CsHSeO₄ (P2₁/c) by r²SCAN -> u_rms(Se) along a at 298 K 0.138 Å, u_rms(Se) along b at 298 K 0.140 Å, 298 K rms displacement ⟨u_c²⟩^(1/2) of selenium atoms 0.149 Å, u_rms(O) along a at 298 K 0.188 Å, u_rms(O) along b at 298 K 0.195 Å, 298 K rms displacement ⟨u_c²⟩^(1/2) of oxygen atoms 0.207 Å